Calculated properties

- ferroelectric orthorhombic hafnium dioxide, interstitial O (O_i), spin-polarized, total moment 1 μB at charge state +1 and 0 μB at charge state 0: HISS (remark: one charge is never the lowest (negative U); such barriers missed their lab check, and real ones can be far lower) classical h⁺ capture barrier (CCD curve crossing, q_initial = 0) 0.00 eV, Marcus-theory energy barrier to hole capture, initial charge 0 0.01 eV
- m-zirconium oxide, Ni-on-Zr substitution (NiZr), spin-polarized, total moment 1 μB at charge state +1 and 2 μB at charge state 0: HISS (remark: the same atoms are lower as another defect; a lower electronic state was found; the host also self-traps holes; such barriers missed their lab check, and real ones can be far lower) classical h⁺ capture barrier (CCD curve crossing, q_initial = 0) 0.03 eV, Marcus-theory energy barrier to hole capture, initial charge 0 0.03 eV
- HfZrO4 (hafnium zirconate) [No. 7], Al-H pair (Al_Zr–H_i), μ_tot(q = -1) = 1 μB, μ_tot(q = -2) = 0 μB, q = -1 in a metastable atomic configuration: HSE (remark: one charge is never the lowest (negative U); such barriers missed their lab check, and real ones can be far lower) classical electron capture barrier at charge -1 from the configuration coordinate diagram 0.06 eV, ΔEb for e⁻ capture (Marcus), initial charge state -1 0.12 eV
- diamond cubic elemental silicon [No. 227], Au-Bi pair (AuSi–BiSi), μ_tot(q = +1) = 3 μB, μ_tot(q = 0) = 2 μB, q = 0 in a metastable atomic configuration: r²SCAN (remark: the spin is unsure; a lower electronic state was found; from an extrapolated curve; such barriers missed their lab check, and real ones can be far lower) classical electron capture barrier at charge +1 from the configuration coordinate diagram 1.37 eV
- monoclinic gallia, P-on-O substitution (PO), on the O site with 4 Ga neighbours at a mean 2.01 Å, and after taking an electron on the O site with 3 Ga neighbours at a mean 1.87 Å, net spin 0 μB at charge +7 and 1 μB at charge +6: HSE (remark: it has rearranged away from the named sites; the same atoms are lower as another defect; one charge is never the lowest (negative U); an unsure charge correction; one vibration describes it poorly; from an extrapolated curve; such barriers missed their lab check, and real ones can be far lower) classical electron capture barrier at charge +7 from the configuration coordinate diagram 0.01 eV, ΔEb for e⁻ capture (Marcus), initial charge state +7 0.00 eV
- rutile titanium(IV) oxide, Cu-on-Ti substitution (CuTi), spin-polarized, total moment 1 μB at charge state -2 and 0 μB at charge state -3: HSE (remark: the carrier changes its orbital on the way; depends on the cell's size; such barriers missed their lab check, and real ones can be far lower) classical electron capture barrier at charge -2 from the configuration coordinate diagram 0.01 eV, ΔEb for e⁻ capture (Marcus), initial charge state -2 0.01 eV
- InGaZnO4 (indium gallium zinc oxide) [No. 10], Zn-vacancy pair (ZnGa–VGa), ordered cations, spin moment of 4 μB in the +2 charge state and 3 μB in the +1 charge state: HISS (remark: the same atoms are lower as another defect; the carrier changes its orbital on the way; from an extrapolated curve; such barriers missed their lab check, and real ones can be far lower) classical electron capture barrier at charge +2 from the configuration coordinate diagram 0.79 eV, classical h⁺ capture barrier (CCD curve crossing, q_initial = +1) 0.06 eV
- wurtzite aluminium nitride [No. 186], Sc-H pair (Sc_Al–H_i), μ_tot(q = +1) = 0 μB, μ_tot(q = 0) = 1 μB, q = 0 in a metastable atomic configuration: HISS (remark: one charge is never the lowest (negative U); the carrier changes its orbital on the way; from an extrapolated curve; such barriers missed their lab check, and real ones can be far lower) classical electron capture barrier at charge +1 from the configuration coordinate diagram 0.03 eV
- α-quartz SiO2 [P3221], Ge on Si's site next to a vacancy of O, net spin 1 μB at charge +1 and 0 μB at charge 0, in a metastable form at charge 0: r²SCAN (remark: one charge is never the lowest (negative U); such barriers missed their lab check, and real ones can be far lower) classical electron capture barrier at charge +1 from the configuration coordinate diagram 1.13 eV, ΔEb for e⁻ capture (Marcus), initial charge state +1 1.21 eV, classical h⁺ capture barrier (CCD curve crossing, q_initial = 0) 0.36 eV, Marcus-theory energy barrier to hole capture, initial charge 0 0.22 eV
- 2H-molybdenum(IV) sulfide, H interstitial defect (H_i), spin-polarized, total moment 0 μB at charge state +1 and 1 μB at charge state 0: DD-r2SCAN (remark: one vibration describes it poorly; such barriers missed their lab check, and real ones can be far lower) classical h⁺ capture barrier (CCD curve crossing, q_initial = 0) 0.12 eV
- beta-trisilicon tetranitride [No. 176], H-H pair (H_i–H_i), μ_tot(q = -1) = 1 μB, μ_tot(q = -2) = 0 μB, q = -2 in a metastable atomic configuration: HSE (remark: one charge is never the lowest (negative U); the pair isn't bound at some charges; such barriers missed their lab check, and real ones can be far lower) classical electron capture barrier at charge -1 from the configuration coordinate diagram 0.29 eV
- wurtzite gallium mononitride [No. 186], Al-Li pair (AlGa–LiGa), spin-polarized, total moment 3 μB at charge state +1 and 2 μB at charge state 0: HISS (remark: the same atoms are lower as another defect; the spin is unsure; such barriers missed their lab check, and real ones can be far lower) classical h⁺ capture barrier (CCD curve crossing, q_initial = 0) 0.04 eV, Marcus-theory energy barrier to hole capture, initial charge 0 0.05 eV
- hexagonal La2O3 [P-3m1], Ti on La's site, net spin 1 μB at charge 0 and 0 μB at charge -1, in a metastable form at charge 0: HISS (remark: the spin is unsure; a lower electronic state was found; one vibration describes it poorly; such barriers missed their lab check, and real ones can be far lower) classical electron capture barrier at charge 0 from the configuration coordinate diagram 0.25 eV, ΔEb for e⁻ capture (Marcus), initial charge state 0 0.13 eV
- 4H-carborundum, B-vacancy pair (BC–VSi), hexagonal-site C plus hexagonal-site Si, spin moment 0 μB at q = +1, 1 μB at q = 0: HISS (remark: one charge is never the lowest (negative U); the same atoms are lower as another defect; the spin is unsure; it has rearranged away from the named sites; the carrier changes its orbital on the way; from an extrapolated curve; such barriers missed their lab check, and real ones can be far lower) classical electron capture barrier at charge +1 from the configuration coordinate diagram 0.11 eV
- zinc-blende gallium monophosphide, Sb-on-Ga substitution (SbGa), spin-polarized, total moment 0 μB at charge state 0 and 1 μB at charge state -1: HSE (remark: such barriers missed their lab check, and real ones can be far lower) classical electron capture barrier at charge 0 from the configuration coordinate diagram 0.04 eV
- HfSiO4 [I41/amd], Ni on Hf's site, net spin 3 μB at charge -1 and 2 μB at charge -2: r²SCAN (remark: a real capture probably passes through an excited state; from an extrapolated curve; such barriers missed their lab check, and real ones can be far lower) classical h⁺ capture barrier (CCD curve crossing, q_initial = -2) 0.11 eV
- zinc-blende indium monophosphide, Ti-on-In substitution (TiIn), spin-polarized, total moment 0 μB at charge state +1 and 1 μB at charge state 0: HSE (remark: such barriers missed their lab check, and real ones can be far lower) classical electron capture barrier at charge +1 from the configuration coordinate diagram 0.45 eV, ΔEb for e⁻ capture (Marcus), initial charge state +1 0.40 eV, classical h⁺ capture barrier (CCD curve crossing, q_initial = 0) 0.20 eV, Marcus-theory energy barrier to hole capture, initial charge 0 0.19 eV
- rutile tin(IV) oxide [No. 136], N-on-O substitution (NO), μ_tot(q = +4) = 1 μB, μ_tot(q = +3) = 2 μB, q = +4 in a metastable atomic configuration: HSE (remark: it has rearranged away from the named sites; the same atoms are lower as another defect; one charge is never the lowest (negative U); an unsure charge correction; one vibration describes it poorly; such barriers missed their lab check, and real ones can be far lower) classical h⁺ capture barrier (CCD curve crossing, q_initial = +3) 0.59 eV
- α-Al2O3 [R-3c], F on O's site next to a vacancy of O, net spin 1 μB at charge 0 and 0 μB at charge -1: DD-r2SCAN (remark: such barriers missed their lab check, and real ones can be far lower) classical electron capture barrier at charge 0 from the configuration coordinate diagram 0.03 eV, ΔEb for e⁻ capture (Marcus), initial charge state 0 0.03 eV
- rhombohedral LaAlO3 [R-3c], vacancy of La, net spin 1 μB at charge -2 and 0 μB at charge -3: r²SCAN (remark: depends on the cell's size; such barriers missed their lab check, and real ones can be far lower) classical h⁺ capture barrier (CCD curve crossing, q_initial = -3) 0.00 eV, Marcus-theory energy barrier to hole capture, initial charge -3 0.00 eV